First-principles data

Within r2SCAN+rVV10, a surface Al atom (bonded to 3 N and H; 0.1 Å below the adsorbate-free surface's top heavy atom) beside reacted SiHMe3 (split into C2H7Si (on Al and N) and CH3 (on Al)) on bare AlN(10-10) (coverage 1.08 per nm²) (remark: other products may be lower) is found to have a shortest Al–N bond length of 1.76 Å, a maximum Al–N bond length of 1.87 Å and a length of the Al–H bond of 1.79 Å.